DFT results

## SnGeO₄ in #65, +4.5% strain applied along the [100] axis
PET-MAD-S 1.6 (machine-learned potential) results
strain energy: 22.09 meV per atom
stress along the uniaxial loading direction (positive for tension): 14.15 GPa

## sinoite (Si₂N₂O), +2% strain applied along the [001] axis
PET-OMat-S+D3(BJ) (machine-learned potential) results
strain energy: 4.305 meV per atom
stress along the uniaxial loading direction (positive for tension): 5.865 GPa